DFT results

GaP, complex formed by a substitutional N impurity at the P site and a substitutional O impurity at the P site, net charge -1 e by r2SCAN meta-GGA -> q_Bader(P) for one atom 3.5 Å from the defect center -0.82 e, q_Bader(Ga) for one atom 3.8 Å from the defect center 1.03 e, q_Bader(Ga) for one atom 3.9 Å from the defect center 0.79 e, q_Bader(P) for one atom 4.1 Å from the defect center -0.81 e, q_Bader(Ga) for one atom 4.1 Å from the defect center 0.98 e, q_Bader(Ga) for one atom 4.3 Å from the defect center 0.78 e